[LAK on r2SCAN geometries] InGaZnO4 in the amorphous state, O atom (bonded to 3 In and 1 Zn; to 3 In and 1 Ga without the defect; 3.47 Å from the defect) at interstitial H (charge -1; as a hydroxyl; nearest metals Zn at 2.3 Å, Ga at 2.3 Å, In at 2.6 Å, Ga at 2.7 Å and Ga at 3.2 Å) (remark: such values missed their lab check; a learned potential made the glass; it may ionize in a larger cell; metals trap two of the electrons, and in HSE06 such forms are almost never as stable as charge +1; includes a lasting rearrangement of the glass; the sign means little, as η is near 1): NQCC C_Q for ¹⁷O = -2.08 MHz
[r2SCAN+rVV10] wurtzite-phase Zn0.67Mg0.33O with an uncompensated oxygen vacancy concentration of 4.17% of O sites, stress-free, Zn32Mg16O46 SQS supercell, one configuration, monodomain (remark: this method missed its lab check): d33 piezoelectric coefficient = 15.6 pm/V, d31 piezoelectric coefficient = -6.8 pm/V, d15 piezoelectric coefficient = -9.1 pm/V, effective piezoelectric coefficient d33,f of a clamped film along c = 8.02 pm/V
[r2SCAN-D4//ωB97X-D3(BJ)] dissociative electron capture by gaseous SeHF to give SeH + F⁻ (remark: not checked against measurements): thermochemical threshold at 0 K = -0.03 eV
[DFT (r2SCAN)] SiC (carborundum) (F-43m), sheared along [1-10] on (111), cell otherwise free to relax: τ_true(γ = 42%) = 33.0 GPa
[PBEsol on rescaled r2SCAN geometries] Ta (elemental tantalum) (Im-3m), freestanding (110) thin film (t = 1.17 nm), thickness: 5 atomic layers, top-side adsorbate: ordered N at 6.5 atoms/nm², temperature: 300 K, transport direction: [001] (remark: not checked against measurements): width-normalized ballistic conductance at ΔE_F = -0.2 eV = 22.5 G₀/nm, width-normalized ballistic conductance at ΔE_F = -0.1 eV = 22.2 G₀/nm, width-normalized ballistic conductance at ΔE_F = +0.1 eV = 19.6 G₀/nm, width-normalized ballistic conductance at ΔE_F = +0.2 eV = 19.1 G₀/nm
[DFT (r2SCAN)] antipolar orthorhombic (Pbca) ZrO2 with La on 6.25% of the cation sites, Gd on 6.25% of the cation sites and compensating vacancies on 3.12% of the O sites, stress-free, one quasi-random Zr28La2Gd2O62 cell (remark: not checked against measurements): pseudocubic lattice parameter, shortest axis = 5.154 Å, median of the three pseudocubic lattice parameters = 5.171 Å, longest pseudocubic axis = 5.281 Å
[HSE06 on r2SCAN geometries] amorphous mixed oxide of indium, gallium and zinc in the atomic proportions 1:2:1, Ga atom (bonded to 4 O; to 5 O without the defect; 3.34 Å from the defect) at interstitial H (charge +1; as a hydroxyl; nearest metals In at 2.7 Å, Ga at 2.9 Å, In at 2.9 Å, Ga at 3.2 Å and Ga at 3.3 Å) (remark: such values missed their lab check; a learned potential made the glass; includes a lasting rearrangement of the glass; the sign means little, as η is near 1): ⁷¹Ga NMR quadrupolar coupling parameter C_Q = 18.2 MHz
[rev-vdW-DF2] C2H4 on an initially clean (110) surface of NiAl, intact molecule, surface coverage 1.08 nm^-2 (remark: the same calculation in r2SCAN+rVV10 missed its lab check): adsorption energy (negative if bound) = -0.49 eV
[ωB97M-V without VV10//ωB97X-D3(BJ)] gaseous Ta(NtBu)Cl3, name: (tert-butylimido)trichlorotantalum (remark: not checked against measurements): mean electronic polarisability at zero frequency = 21.0 Å^3
[ωB97M-V//r2SCAN+rVV10] amorphous SiO2 with a surface OH concentration of 4.1 per nm², reaction O-H* + SiMe3Cl → O-SiMe3* + HCl (first ligand exchange), in-plane supercell area 1.45 nm² (remark: not checked against measurements; one patch of a glass that a learned potential made; the reference surface relaxed to a lower form): adsorption energy prior to reaction, negative for binding = -0.84 eV, reaction energy ΔE, separated reactants → separated products = -0.28 eV, reaction energy from separated reactants to separated products, best site found = -0.35 eV, energy of the adsorbed products relative to the separated reactants, before desorption = -0.56 eV, desorption energy E_des (gaseous product) = 0.28 eV
[PBEsol + Boltzmann transport with a constant mean free path] Y3PbC (Pm-3m), relaxed using the r2SCAN functional (remark: not checked against measurements): three-axis average of the transverse orbital MR at a field-mean free path product of 100 T nm = 0.50 %, three-axis average of the transverse orbital MR at a field-mean free path product of 1000 T nm = 17 %, longitudinal orbital MR ratio [ρ(B) − ρ(0)]/ρ(0) at Bℓ = 100 T nm, three-axis mean = 0.071 %, longitudinal orbital MR ratio [ρ(B) − ρ(0)]/ρ(0) at Bℓ = 1000 T nm, three-axis mean = 1.4 %
[r2SCAN + SOC] CaCdSn (P-62m), relaxed using the r2SCAN functional: ρ₀λ product along a (constant mean free path approximation) = 115 ×10⁻¹⁶ Ω m², c-axis ρ₀λ figure of merit in the constant-mean-free-path approximation = 176 ×10⁻¹⁶ Ω m², constant-mean-free-path ρλ (harmonic mean over the three principal axes) = 130 ×10⁻¹⁶ Ω m²
[DFT (r2SCAN)] o-ZrO2:Si (Pca2₁, 12.5% of cations) with the dopants filling successive neighbouring cation planes stacked along [100], Zr28Si4O64 periodic cell, no epitaxial constraint, relaxed lattice (remark: not checked against measurements): mean high-frequency relative permittivity = 4.88
[r2SCAN+rVV10//rev-vdW-DF2] reaction Mo(N(CH3)2)* → Mo(CH3NCH2)* + H* on Si-terminated Mo3Si(110) (remark: this method puts whole depositions too far uphill): reaction energy E_rxn, non-interacting separate adsorbates = 0.39 eV
[binary-encounter-Bethe (BEB) theory on Hartree-Fock orbitals with an ωB97M-V threshold] gaseous BH2Me, name: methylborane (remark: not checked against measurements): k_ion (Maxwellian electrons, k_BT = 2 eV) = 6.9e-17 m³/s, k_ion (Maxwellian electrons, k_BT = 3 eV) = 7.7e-16 m³/s, k_ion (Maxwellian electrons, k_BT = 5 eV) = 6.2e-15 m³/s, k_ion (Maxwellian electrons, k_BT = 10 eV) = 3.7e-14 m³/s
[PBEsol ΔSCF on r2SCAN+rVV10 geometries] bare (0001) surface of α-Al2O3, surface Al atom (bonded to 3 O, and to F of the adsorbate; 0.7 Å above the adsorbate-free surface's top heavy atom; one of 2 alike) beside reacted MoF6 (split into F4Mo (on Al and O) and 2 × F (on Al)), at a coverage of 0.73/nm² (remark: its lab check passed, but had no case like this; its calibration, in a metal, may not carry over; other products may be lower): Al 2p3/2 XPS peak position on a binding-energy scale zeroed at the adsorbate-free surface's vacuum level and calibrated with one measured line = 78.72 eV
[DFT (PBEsol)] BN (F-43m), F on N's site, charge +2: nearest-neighbor F–B distance (4 B atoms) = 1.80 Å, radial force constant k_r between F and each of its 4 nearest B neighbours = -4.5 eV/Å²
[r2SCAN+rVV10] polar o-phase (Pca21) Hf0.5Zr0.5O2 (111) film with 5 layers of metal ions and vacuum on both sides, polar axis c, Hf and Zr in alternate planes, with 1 × (3 O replaced by 2 N) on each face per 45 Å² cell (remark: not checked against measurements): vertical distance from cation layer 1 to cation layer 2, counted from the surface with positive bound charge = 2.850 Å, vertical distance from cation layer 2 to cation layer 3, counted from the surface with positive bound charge = 2.997 Å, vertical distance from cation layer 3 to cation layer 4, counted from the surface with positive bound charge = 2.976 Å, vertical distance from cation layer 4 to cation layer 5, counted from the surface with positive bound charge = 2.864 Å
[rev-vdW-DF2 on r2SCAN+rVV10 geometries] OSG network (SiCOH) of composition Si22C22O33H66 with as many CH3 groups as silicon atoms, reaction Si-CH3 + HF → Si-F + CH4 of one molecule with one Si-CH3 bond, lowest obtained in a survey of bonds of the same type (remark: the same calculation in r2SCAN+rVV10 missed its lab check on reaction energies; the glass is a bond-switching model): reaction energy (relative to the gas-phase molecule and pristine glass, by-product in the gas phase, negative if exothermic) = -1.60 eV
[RPBE on rescaled rev-vdW-DF2 geometries] hydrogen interstitial in the subsurface region of Mo(110), 6 H adatoms per cell (10.7 nm⁻²), the most weakly bound one moved to its preferred site between 2.15 and 4.3 Å deep while the rest remain adsorbed (remark: the same calculation in rev-vdW-DF2 missed its lab check on pure metals): energy referenced to hydrogen adsorbed on the surface = 1.22 eV
[harmonic transition-state theory on optB88-vdW//rev-vdW-DF2] formation of adsorbed atomic Al and adsorbed N(CH3)3 from Al(N(CH3)3)* on Ir(111) (remark: the same calculation in rev-vdW-DF2 missed its lab check on barriers): log10(k_f/s⁻¹) at 200 °C = 0.1, log10(k_f/s⁻¹) at 300 °C = 2.4, log10(k_f/s⁻¹) at 400 °C = 4.0, log10 k_b (s⁻¹ per site, unit coverages) at 300 °C = 7.0
[CCSD(T)//ωB97X-D3(BJ)] gas-phase dissociation ZnMe(NMe2) → Zn(NMe2) + CH3 (remark: not checked against measurements): BDE(0 K) = 3.33 eV
[r2SCAN with HSE06 band edges] B-Ta2O5 (C2/c), interstitial As, in the growth that favours it most, with chemical potentials relative to the elements of 0 eV for As (remark: a lower state may be missing; the defect may not keep this charge in a larger cell; not checked against measurements): E_form at the VBM (q = -2) = 13.41 eV
[DFT (r2SCAN)] amorphous In-Zn mixed oxide with a molar In-to-Zn ratio of 1:2, In atom (bonded to 6 O; 2.82 Å from the defect) at interstitial H (charge +1; as a hydroxyl; nearest metals Zn at 2.3 Å, In at 2.6 Å, In at 2.8 Å, In at 2.9 Å and Zn at 3.2 Å) (remark: not checked against measurements; a learned potential made the glass; without the cell's charged background, about 0.2 eV higher per unit of positive charge; with the core hole its sign may differ): initial-state ΔBE(In 1s) vs. the In mean in the defect-free film = 0.08 eV, initial-state In 1s core-level binding energy shift relative to the same atom in the defect-free structure = 0.27 eV